Simulation summary

formula, system, functional, remark, "reaction energy E_rxn, non-interacting separate adsorbates [eV]"
surface reaction of acac ligands with adsorbed NH3 to adsorbed Hacac and NH2 on Ir(100), "Hacac: acetylacetone (enol), acac: acetylacetonate", rev-vdW-DF2, not checked against measurements, -0.23